DFT results

We ran PBEsol on fluorite cadmium fluoride [Fm-3m] and found that its highest zone-centre vibration of the computed cell is 395.6 cm⁻¹. We ran PBEsol on Fr3CsPt2H4 [Amm2] and found that its highest zone-centre vibration of the computed cell is 1976 cm⁻¹ and its energy of mixing from Fr2PtH2 and Cs2PtH2 in the I4/mmm structure is 0.451 meV/atom.